Simulation summary

We ran PET-OMat-S (machine-learned potential) on TaVP2 (Imm2) and found that its bulk modulus is 177 GPa.

When CoAuAl3 (P3m1) is calculated with PET-OMat-S (machine-learned potential), the bulk modulus is 123 GPa.